First-principles data

* TiN(111), with a full layer of O in the places of the next N, and H on one O in three, carrying the product of Ru(chd)(CO)3 → Ru(chd)(CO)2* + CO, reaction Ru(chd)(CO)2* + H2 → Ru(chd)(CO)2(H2) (which leaves the surface), 0.93 nm² supercell: rev-vdW-DF2//r²SCAN+rVV10 (remark: not checked against measurements) energy barrier with respect to the adsorbed state 0.52 eV, energy of the transition state with respect to the separated reactants 0.39 eV, energy change of reaction from isolated reactants to adsorbed products -0.18 eV, ΔE_r for non-interacting reactants going to non-interacting products 0.51 eV, E_des of the gaseous product 0.68 eV